Calculated properties

HISS gives rutile TiO2 (space group P42/mnm) a theoretical band gap of 4.20 eV. As measured, it has a band gap of 3.0 eV (rutile).
HSE06 predicts that CsSnSb (space group R3m) (on the lattice of RbSnSb) has a theoretical band gap of 0.68 eV.
HSE06 predicts that Ca4Al3GaO10 (space group C2/m) has a theoretical band gap of 5.05 eV.
TM gives Y3PdAg2 (space group P4/mmm) (same cell size and shape as Sc3PdAg2) a theoretical band gap of 0.00 eV.
revTPSS predicts that SnHfGe2 (space group P3m1) has a theoretical band gap of 0.00 eV.
HSE12s gives AuGePSe (space group R3m) a theoretical band gap of 0.00 eV.
HISS gives Ta2Nb2Pt (space group Cm) (uniaxially strained by +3.6% along [010]) a theoretical band gap of 0.00 eV.
DD-r2SCANH gives GaAlSeS (space group P3m1) (biaxial ε∥ = -1%, (0001) plane) a theoretical band gap of 2.47 eV.
AK13 gives In5GaP6 (space group P31m) a theoretical band gap of 1.79 eV.
HSE06 gives Ba2Ta2O7 (space group Imma) ([001], [010] shear strain component = +3.6%) a theoretical band gap of 4.54 eV.
HSE06 gives AlBP2 (space group R3m) (external pressure of 3 GPa) a theoretical band gap of 1.18 eV.
TASK gives Ga5AgS8 (space group F-43m) a theoretical band gap of 1.00 eV.
MS2 predicts that Mg3HgSe4 (space group P-43m) (biaxial ε∥ = +2.4%, (111) plane) has a theoretical band gap of 1.59 eV.
rev-vdW-DF2 predicts that In2Ga2AlAs5 (space group R3m) has a theoretical band gap of 0.00 eV.
r2SCAN gives magnesium hexafluorozirconate (space group C2/m) a theoretical band gap of 7.60 eV.
LDA predicts that Mg2TiAl (space group F222) has a theoretical band gap of 0.00 eV.
HSE06 gives CoCuAl5 (space group Cm) a theoretical band gap of 0.00 eV.
GW (G0W0 from PBEsol) predicts that Na2SrSbF (space group P4/mmm) has a theoretical band gap of 1.81 eV.
HSE06 gives SrCaPd2O6 (space group Amm2) a theoretical band gap of 2.35 eV.
LDA predicts that BaSr3Pt4Ni4 (space group Pmm2) has a theoretical band gap of 0.00 eV.
HSE06 gives MoW3 (space group Immm) (+2% biaxial strain in the (010) plane) a theoretical band gap of 0.00 eV.
HISS gives TaRuCoMg (space group F-43m) (remark: doubtful) a theoretical band gap of 0.56 eV.
HSE06 gives Ag2Ga5Al (space group I4/mmm) a theoretical band gap of 0.00 eV.
HSE06 predicts that YPd (space group Cmcm) (same cell size and shape as YNi) (remark: doubtful: it relaxed to a cell whose proportions differ from the given one's by over 8%) has a theoretical band gap of 0.00 eV.